Calculated properties

compound; system; method; remark; effective coordination number in cation layer 7 (counted from the polarization's positive face); effective coordination number in cation layer 8 (counted from the polarization's positive face)
a free-standing (011) film of 8 cation layers cut from polar orthorhombic (Pca21) Hf0.5Zr0.5O2; polar axis c, Hf and Zr in alternate planes, with 1 × (O replaced by N on the positive face and H⁺ added on the negative face) per 37 Å² cell; r2SCAN+rVV10; not checked against measurements; 6.8; 5.3
polar o-phase (Pca21) ZrO2 (101) film with 8 layers of metal ions and vacuum on both sides; polar axis ∥ c, 1 × (O → N at the P+ surface, O → F at the P− surface)/37 Å²; r2SCAN+rVV10; not checked against measurements; 6.5; 5.1